## supported Pd4 cluster on the bare (10-10) facet of ZnO in the wurtzite (B4) structure, most stable 3D or vertical isomer
r2SCAN+rVV10 results
shortest Pd-Pd distance in the cluster: 2.48 Å
min. distance to a surface oxygen atom: 2.15 Å
net Bader charge of the cluster: 0.19 e
total Hirshfeld spin moment of the cluster: 1.9 μB
E_adh (vs. isolated cluster at its as-adsorbed geometry, positive if bound): 4.92 eV